{"formula": "hexagonal Y10IrAl3", "sg": "P6_3/mmc, no. 194", "xc": "r²SCAN", "formation enthalpy [eV atom⁻¹]": -0.4}